Calculated properties

r²SCAN+rVV10 run on SiF4 adsorbed on amorphous HfO2 (F: 6.7 nm⁻²), molecular adsorbate, areal density 0.84 nm⁻² (remark: one small patch, and a learned potential made the glass; the surface is metastable, as it has a lower form; a bond of the surface opens) finished: sum of the net atomic Bader charges over the adsorbate = 0.00 e, vacuum energy level shift on adsorption = 0.61 eV
HSE06 run on α-aluminum oxide, F–Zr complex (F(O)–Zr(Al)), charge +1, spin 1/2, about C1 symmetry, nucleus: O with 3 Al at 1.83 to 1.99 Å and 1 Zr at 2.16 Å, 2.16 Å from the atom with the most spin finished: isotropic ¹⁷O hyperfine constant A_iso = -2.61 MHz, anisotropic ¹⁷O hyperfine coupling constant b (A∥ = a + 2b) = -5.32 MHz, CQ(¹⁷O) = 2.66 MHz, η = 0.43, N↑ − N↓ in the atom's Voronoi cell = 0.052 electrons, Np↑ − Np↓ in the atom's PAW sphere = 0.013 electrons